COOH adsorbed on Ru(10-15) precovered with 1.8 acac per nm² (1.69 nm² cell, acac: acetylacetonate) was studied in rev-vdW-DF2, where its d_min(O–Ru), adsorbate O to surface Ru equals 2.12 angstrom, its d_min(C–Ru), adsorbate C to surface Ru equals 2.02 angstrom, its maximum O-C bond length within the adsorbate equals 1.34 angstrom and its O–H bond length in the adsorbate equals 0.98 angstrom.